Within HSE06, Zr2PdAgF11 (C2/m, No. 12) is found to have a calculated band gap of 3.16 eV.
Within r2SCAN, h-MgO (P63/mmc, No. 194) is found to have an electron mass (in the ab plane) of 0.37 m_e and an electron mass (along c) of 0.42 m_e.
Within r2SCAN, InZn4Ag (F-43m, No. 216) is found to have a colour CIELAB (L*) of 94, a colour CIELAB (a*) of 0.00, a colour CIELAB (b*) of 1 and a colour CIELAB (C*) of 1.
Within r2SCAN+U+rVV10, TlNiVBr6 (C2) is found to have an electrons per atom (filled shells, Tl 6s) of 2.0, a band centre from the valence band top (filled shells, Tl 6s) of -3.46 eV, an electrons per atom (filled shells, Tl 6p) of 0.8, an electrons per atom (filled shells, Ni 3d) of 8.3, a band centre from the valence band top (filled shells, Ni 3d) of -3.59 eV and an electrons per atom (filled shells, V 3d) of 3.4.